crystal  case  method  net spin within the atom's Voronoi cell [electrons]  s-orbital spin population in the atom's PAW sphere [electrons]  p-projected spin magnetization within the atom's PAW sphere [electrons]  integrated d spin density inside the atomic PAW sphere [electrons]
4H-carborundum  Zn on the Si site (ZnSi), 4H polytype, charge +1, spin 3/2, on the hexagonal site of Si, about C3v symmetry, nucleus: Si with 4 C at 1.87 to 1.88 Å, 1.87 Å from the atom with the most spin, mean of 3 alike  hybrid DFT (HSE06)  0.006  -0.002  -0.003  0.008